Calculated properties

formula, symmetry, system, method, remark, result
tetragonal potassium pentafluoroaluminate, #123, "substitutional Hg impurity at the Al site, 1 in 4", GGA-PBEsol, -, theoretical widest DOS gap near the Fermi level EF 3.899 eV; theoretical occupied-unoccupied gap 0.568 eV
GaAlP2, P3m1, "Sn substituting for P (next to 3 Al and 1 Ga), 1 in 18", GGA-PBEsol, "doubtful: the moment doesn't fit the electron count, so bands are partly filled on this k-mesh", net μ_spin per cell 0.760 μ_B; maximum local spin moment 0.160 μ_B
Heusler VMn2Al, -, "substitutional Sn impurity at the Al site, 1 in 8", GGA-PBEsol, doubtful, substitution energy 1.06 eV
orthorhombic Al5PAs3Sb, #44, "(010) facet, 4.1 Å film", GGA-PBEsol, -, theoretical band-gap energy 1.29 eV